At the r²SCAN+rVV10 level, TiMn3RuP4 [C2/m, monoclinic] shows a mean atomic volume of 13 A^3/atom.
According to DFT-HSE06, MgCd2ZnSi4As8 [P-4, tetragonal] has a theoretical density of 4.58 g/cm^3 and a formation energy ΔEcp relative to the most competing phases of 7 meV atom⁻¹.
According to DFT-r2SCAN, Na2W4O13 [P-1] has a theoretical density of 5.96 g/cm^3, a formation energy ΔEcp relative to the most competing phases of 71 meV atom⁻¹ and an E_coh of 5.98 eV/atom.
At the DFT-r2SCAN level, La2ScO4 [I4/mmm] (no spin) shows an E_form of -3.5 eV/atom.
According to DFT-r2SCAN, the Pd2CoSi(110) surface [Pnma, orthorhombic] has a work function of 4.7 eV.
According to r²SCAN+rVV10, ZrPS4Cl [P-1, triclinic] has a theoretical density of 2.83 g/cm^3, a formation energy ΔEcp relative to the most competing phases of 36 meV atom⁻¹ and an E_coh of 4.38 eV/atom.
According to r²SCAN+rVV10, (KrF2)2·HF [Cm, monoclinic] has an E_form of -0.5 eV/atom.
According to DFT-r2SCAN, CoPd7Se8 [P-4, tetragonal] has a bulk modulus B0 of 101 GPa.
According to DFT-r2SCAN, AgTeOF5 [P-1] has a mean atomic volume of 15 A^3/atom.
According to DFT-r2SCAN, Fe2SnGe [P6/mmm, hexagonal] has a magnetic moment per atom of 1.2 μB/atom.
At the DFT-r2SCAN level, ScGeNbO6 [P21/c, monoclinic] shows a magnetic moment per atom of 0.0 μB/atom.
According to r²SCAN+rVV10, Y2Sc2ZrP3 [Pnma] has an E_form of -1.3 eV/atom.
According to DFT-r2SCAN, AcCo2Si2 [I4/mmm, tetragonal] has a mean atomic volume of 18 A^3/atom.
According to DFT-r2SCAN, Rh3F4 [P1, triclinic] (remark: the magnetic order is undecided) has a largest atomic magnetic moment of 1.23 Bohr magnetons, a net magnetization of 0.03 T, a magnitude of the spin polarization at the Fermi level of 3 % and an energy gain of the FM state over the most stable alternative spin configuration of -4 meV per magnetic atom.
According to r²SCAN+U, Cu2FeF6 [C2/c, monoclinic] has a largest atomic magnetic moment of 3.57 Bohr magnetons and a net magnetization of 0.11 T.
According to DFT-r2SCAN, RaSnWO6 [Cmcm] has a mean atomic volume of 16 A^3/atom.
At the r²SCANh level, beta-gallium sesquiselenide [Cc, monoclinic] shows a theoretical Eg^dir of 2.21 eV, a bandgap calculated with spin–orbit coupling (SOC) of 2.16 eV, a theoretical density of 4.98 g/cm^3 and a formation energy ΔEcp relative to the most competing phases of -22 meV atom⁻¹. Experiment gives it a band gap of 1.98 eV (β, 300 K, electrical) and a band gap of 1.96 eV (β, 300 K, indirect, electroabsorption).
At the r²SCAN+rVV10 level, MnCo2As2 [P21/m, monoclinic] shows a magnetic moment per atom of 0.0 μB/atom.
According to r²SCAN+U, copper(II) oxysulfate [Fddd, orthorhombic] has a bulk modulus B0 of 112 GPa.
According to DFT-r2SCAN, ZrTa3Fe7Co [P3m1] has a bulk modulus B0 of 175 GPa.
According to r²SCAN+rVV10, GeSb2O7 [P42/m, tetragonal] has a theoretical density of 6.19 g/cm^3, a formation energy ΔEcp relative to the most competing phases of 38 meV atom⁻¹ and an E_coh of 4.54 eV/atom.
At the r²SCAN+rVV10 level, the Cd2SnAs2(01-12) surface [P-3m1, trigonal] shows a surface energy σ of 0.6 J/m².
According to DFT-r2SCAN, Zn5Cr2N7 [Cc, monoclinic] has a magnetic moment per atom of 0.1 μB/atom.
According to r²SCAN+U, Li3NiMnAlMo2O8 [C222, orthorhombic] has a magnetic moment per atom of 0.0 μB/atom.
At the r²SCAN+rVV10 level, Hf6AlP2 [C2/c, monoclinic] shows a magnetic moment per atom of 0.0 μB/atom.
At the r²SCAN+rVV10 level, dicesium disulfide [Immm, orthorhombic] shows an E_form of -1.1 eV/atom.
At the DFT-r2SCAN level, MgSi3 [Cmcm, orthorhombic] shows a mean atomic volume of 21 A^3/atom.
According to r²SCAN+rVV10, ScIn3S6 [Pm] has an E_form of -1.1 eV/atom.
At the DFT-r2SCAN level, SrLaTiMoO6 [Pmmm, orthorhombic] shows a theoretical density of 6.20 g/cm^3, a formation energy ΔEcp relative to the most competing phases of 59 meV atom⁻¹ and an E_coh of 6.42 eV/atom.
At the DFT-r2SCAN level, the (101) surface of Li2(OH)Cl [Pnma] shows a surface energy σ of 0.3 J/m².
At the r²SCAN+rVV10 level, 1T''-niobium(IV) telluride shows a theoretical density of 7.23 g/cm^3, a formation energy ΔEcp relative to the most competing phases of -52 meV atom⁻¹, an E_coh of 4.47 eV/atom and a N(EF) of 0.36 per eV per atom. Experimentally, it has a density of 7.6 g/cm³.
According to r²SCAN+rVV10, La4Sb3As [Pm-3m, cubic] has a mean atomic volume of 34 A^3/atom.